Q: What does r2SCAN meta-GGA give for the C–Mg complex (C_N–Mg_B) in c-boron nitride (q = 0)?
A: The average Bader charge of 3 B atoms 1.9 Å from the defect center is 2.11 e, the average Bader charge of 3 N atoms 2.4 Å from the defect center is -2.21 e, the average Bader charge of 5 B atoms 2.8 Å from the defect center is 2.20 e, the average Bader charge of 3 N atoms 3.0 Å from the defect center is -2.07 e and the average Bader charge of 2 B atoms 3.5 Å from the defect center is 2.20 e.